r²SCAN+rVV10//rev-vdW-DF2 gives the reaction CHCHCH* → C2H2* + CH* on Al/Cu-terminated η2-CuAl(001) (axes b < c < a) (remark: not checked against measurements) a reaction energy with each species adsorbed separately of 0.64 eV. rev-vdW-DF2 predicts that the reaction IrCp(CO)2* + H* → Ir(CO)2* + CpH* on Ir(100) (remark: this method puts whole depositions too far uphill; an adsorbate's ring lies on the surface, and has nearly left its metal) has a reaction energy with each species adsorbed separately of 0.07 eV.